{"formula": "WSTe", "sg": "P-6m2", "case": "-2.4% (0001) biaxial strain", "xc": "PBE+D3(BJ)", "total energy per atom referenced to zero strain [meV/atom]": 19.03, "average in-plane normal stress (+ tensile, − compressive) [GPa]": -6.314}
{"formula": "ZrHf₂GeSi₂N₈", "sg": "C2", "case": "uniaxial strain ∥ [010]: -1%", "xc": "HSE06@PBE", "calculated bandgap energy [eV]": 2.95}
{"formula": "MnAsTe₃", "sg": "C2/m", "xc": "SevenNet-0 (machine-learned potential)", "remark": "doubtful: it includes the strain energy of another functional's geometry", "ΔHf [eV/atom]": -0.09}
{"formula": "palladium diantimonide (PdSb₂)", "sg": "C2/c", "case": "biaxially strained by -3.6% in the (001) plane, cell otherwise fixed", "xc": "DFT-PBEsol", "total energy per atom referenced to zero strain [meV/atom]": 38.26, "average in-plane normal stress (+ tensile, − compressive) [GPa]": -7.473}